First-principles data

[PET-MAD-S 1.6 (machine-learned potential)] In2Ga2As3Sb in No. 6, biaxial ε∥ = +2%, (001) plane: energy relative to the unstrained cell = 7.102 meV/atom, mean in-plane stress, positive in tension = 2.075 GPa
[r²SCAN] SrCuSb in P63/mmc, +2% biaxial strain in the (0001) plane: energy relative to the unstrained cell = 8.595 meV/atom, mean in-plane stress, positive in tension = 2.645 GPa
[r²SCAN] Si4GeC3 in No. 215, +1% [111] uniaxial strain: energy relative to the unstrained cell = 1.335 meV/atom, uniaxial stress, positive in tension = 3.411 GPa
[SevenNet-0 (machine-learned potential)] LuYIn4Ga2 in Pmm2, +3% biaxial strain in the (001) plane, other dimensions held: energy relative to the unstrained cell = 13.81 meV/atom, mean in-plane stress, positive in tension = 2.999 GPa
[MACE-MPA-0 (machine-learned potential)] zinc palladium oxide ZnPdO2 in No. 53, biaxial ε∥ = +2%, (010) plane: energy relative to the unstrained cell = 4.666 meV/atom, mean in-plane stress, positive in tension = 2.982 GPa
[GGA-PBEsol] Mo-Pt-Al compound Mo6PtAl in No. 200, -2% [001] uniaxial strain: energy relative to the unstrained cell = 9.210 meV/atom, uniaxial stress, positive in tension = -9.707 GPa
[r²SCAN] Cd3SSeTe in No. 156, biaxial ε∥ = +3%, (0001) plane: energy relative to the unstrained cell = 12.44 meV/atom, mean in-plane stress, positive in tension = 2.334 GPa
[GGA-PBEsol] zinc-blende gallium mononitride, (001) biaxial strain, ε∥ = +2.4%, ε⊥ = 0: energy relative to the unstrained cell = 15.89 meV/atom, mean in-plane stress, positive in tension = 9.044 GPa
[PET-OMat-S (machine-learned potential)] hafnium zirconium vanadium nitride HfZrVN3 in No. 156, (0001) biaxial strain, ε∥ = -2.4%, ε⊥ = 0: energy relative to the unstrained cell = 21.41 meV/atom, mean in-plane stress, positive in tension = -13.67 GPa
[PBE+D3] aluminium antimonide in No. 216, biaxial ε∥ = -1.5%, (001) plane: energy relative to the unstrained cell = 3.630 meV/atom, mean in-plane stress, positive in tension = -1.316 GPa
[GGA-PBEsol] strontium calcium titanium oxide SrCaTi2O6 in No. 63, (001) biaxial strain, ε∥ = +2%, ε⊥ = 0: energy relative to the unstrained cell = 11.73 meV/atom, mean in-plane stress, positive in tension = 7.810 GPa
[GFN1-xTB (tight binding)] tungsten molybdenum sulfide WMoS4 in No. 187, +1% [0001] uniaxial strain (remark: doubtful: it relaxed to a cell whose proportions differ from the given one's by over 8%): energy relative to the unstrained cell = 0.423 meV/atom, uniaxial stress, positive in tension = 0.759 GPa
[GGA-PBE] SnSiO4 in No. 65, biaxial ε∥ = -1.5%, (100) plane: energy relative to the unstrained cell = 7.235 meV/atom, mean in-plane stress, positive in tension = -7.753 GPa
[revPBE] AgInPCl in No. 156, biaxial ε∥ = +3%, (10-10) plane: energy relative to the unstrained cell = 10.40 meV/atom, mean in-plane stress, positive in tension = 1.821 GPa
[SevenNet-l3i5+D3(BJ) (machine-learned potential)] tetradymite-type Sb2SeTe2 in R-3m, +1.5% shear strain between [11-20] and [0001]: energy relative to the unstrained cell = 0.478 meV/atom, shear stress = 0.345 GPa
[GGA-PBEsol] ScAlN2 in P3m1, -1.2% uniaxial strain along [11-20]: energy relative to the unstrained cell = 0.975 meV/atom, uniaxial stress, positive in tension = -2.104 GPa
[SevenNet-l3i5 (machine-learned potential)] SnGeSi2O8 in No. 10, biaxial ε∥ = +1.5%, (001) plane: energy relative to the unstrained cell = 5.091 meV/atom, mean in-plane stress, positive in tension = 5.745 GPa
[RPBE] calcium cadmium chloride CaCdCl4, sheet, uniaxial strain εyy = -1.5%, y in-plane and ⊥ shortest lattice vector: energy relative to the unstrained cell = 0.982 meV/atom, uniaxial stress, positive in tension = -0.323 N/m
[SevenNet-0 (machine-learned potential)] T1-phase sodium metaniobate, biaxial ε∥ = -1.5%, (001) plane: energy relative to the unstrained cell = 4.398 meV/atom, mean in-plane stress, positive in tension = -3.812 GPa
[rigid-ion Morse (force field)] cubic barium metatitanate, +1% [001] uniaxial strain: energy relative to the unstrained cell = 0.512 meV/atom, uniaxial stress, positive in tension = 1.270 GPa
[PET-OMat-S+D3(BJ) (machine-learned potential)] ceria (ceric oxide) in No. 225, biaxial ε∥ = -1%, (001) plane: energy relative to the unstrained cell = 3.292 meV/atom, mean in-plane stress, positive in tension = -3.969 GPa
[rigid-ion Morse (force field)] magnesium zinc oxide Mg2ZnO3 in No. 12, biaxial ε∥ = -2%, (001) plane: energy relative to the unstrained cell = 8.585 meV/atom, mean in-plane stress, positive in tension = -7.603 GPa
[GGA-PBE] Mn-Fe compound MnFe3 in No. 12, +4.5% [001] uniaxial strain (remark: doubtful): energy relative to the unstrained cell = 27.42 meV/atom
[PET-MAD-S 1.6 (machine-learned potential)] lead(II) zirconate in No. 38, biaxial ε∥ = +1.2%, (001) plane: energy relative to the unstrained cell = 3.517 meV/atom, mean in-plane stress, positive in tension = 3.166 GPa